First-principles data

We ran r2SCAN on the (3 1 0) face of MgFe2O4 in Fd-3m, #227 and found that its γ_surf is 1.32 J m⁻². When CuCd3InS5 in P1, #1 is calculated with r2SCAN, the V/N is 23.6 A^3/atom. We ran HSE06 on Sr5Ga6O14 in P21/c, #14 and found that its high-frequency dielectric constant is 3.11, its frequency of the softest optical mode at the Brillouin-zone center is 41 cm⁻¹ and its highest Γ-point phonon frequency including LO–TO splitting is 769 cm⁻¹. We ran linear response in r²SCAN on ScTaC in Pmmn, #59 and found that its λ_e-ph is 0.25. When CaY2Te4 in P2/m, #10 is calculated with HSE06, the calculated band-gap energy is 1.22 eV. We ran r2SCAN on the (1 1 0) face of VNiP in Pnma, #62 and found that its γ_surf is 2.02 J m⁻². We ran r2SCAN on YMoN2 in P-1 (temperature: 300, grain: 20) and found that its largest principal value of the r2SCAN BTE lattice thermal conductivity tensor at 300 K is 17.50 W/m-K, its isotopically pure average lattice thermal conductivity at 300 K (r2SCAN, BTE) is 16.88 W/m-K, its 4ph scattering rate Γ_4ph normalised by the total rate for heat-carrying modes at 300 K (BTE with r2SCAN force constants) is 2.6 %, its thermal-conductivity-weighted median phonon mean free path at 300 K from r2SCAN BTE calculations is 74.4 nm, its r2SCAN-BTE κ_l ∥ a at 300 K is 15.89 W/m-K and its lattice thermal conductivity along the b axis at 300 K (BTE, r2SCAN) is 16.90 W/m-K. We ran r²SCAN+U on CaCu2V2O8 in P21/c, #14 and found that its average sound velocity v_m is 3.06 km/s, its maximum speed of sound in any direction is 6.90 km/s, its lowest elastic wave velocity along any direction is 2.14 km/s, its polycrystalline acoustic impedance is 21.3 MRayl and its Cahill minimum thermal conductivity κ_min at 300 K is 0.98 W/m-K. We ran r²SCAN+U on SrCaMn(PO4)2 in P-1, #2 (remark: without scattering by spins) and found that its a-axis lattice thermal conductivity κ_lat at 300 K (r2SCAN+U, phonon BTE) is 1.67 W/m-K, its b-axis lattice thermal conductivity κ_l at T = 300 K from Boltzmann transport theory at the r²SCAN+U level is 1.82 W/m-K, its c-axis lattice thermal conductivity at 300 K from the Boltzmann transport equation with r2SCAN+U is 1.70 W/m-K, its largest principal value of the r2SCAN+U BTE lattice thermal conductivity tensor at 300 K is 2.00 W/m-K and its average lattice thermal conductivity of the isotopically pure crystal at 300 K (BTE, r2SCAN+U) is 1.78 W/m-K. When AgIn3Sb2Te2 in P-4m2, #115 is calculated with r²SCAN+rVV10, the ΔH_f is -0.26 eV atom⁻¹. When Hf3AsN in Cmcm, #63 is calculated with r2SCAN, the ΔH_f is -1.33 eV atom⁻¹. We ran r2SCAN on the (101) surface of Na2InAlTe4 in I-4 and found that its γ_surf is 0.29 J m⁻².